First-principles data

[r2SCAN+rVV10] ZnC2S2O6F6 (R-3, rhombohedral) (remark: without LO-TO splitting): top optical phonon = 1219 cm-1
[r2SCAN+U] calcium vanadium fluoride (CaVF6) (P-1, triclinic) (remark: without LO-TO splitting): top optical phonon = 638 cm-1
[r2SCAN+U] strontium vanadium molybdenum oxide (Sr4VMoO8) (C2/m, monoclinic) (remark: without LO-TO splitting): top optical phonon = 712 cm-1
[DFT-r2SCAN] yttrium silver scandium selenide (YAg2ScSe4) (P2/m, monoclinic) (remark: has imaginary modes; without LO-TO splitting): top optical phonon = 232 cm-1
[DFT-r2SCAN] Rb5Li6B11O22 (C2, monoclinic) (remark: without LO-TO splitting): top optical phonon = 1487 cm-1
[DFT-r2SCAN] niobium nickel carbide (Nb3Ni3C) (Fd-3m, cubic) (remark: without LO-TO splitting): top optical phonon = 676 cm-1
[r2SCAN+rVV10] CaLaAsTe (R3m, rhombohedral) (remark: without LO-TO splitting): top optical phonon = 207 cm-1
[DFT-r2SCAN] tantalum oxide (TaO2) (I41/a, tetragonal) (remark: without LO-TO splitting): top optical phonon = 778 cm-1
[DFT-r2SCAN] L12 Fe3Ga (remark: without LO-TO splitting): top optical phonon = 308 cm-1
[r2SCAN+U] V2O4F (Cc, monoclinic) (remark: without LO-TO splitting): top optical phonon = 1031 cm-1
[DFT-r2SCAN] Sc3AsSe2 (Immm, orthorhombic) (remark: without LO-TO splitting): top optical phonon = 265 cm-1
[DFT-r2SCAN] titanite-type CaSi2O5 (remark: without LO-TO splitting): top optical phonon = 1025 cm-1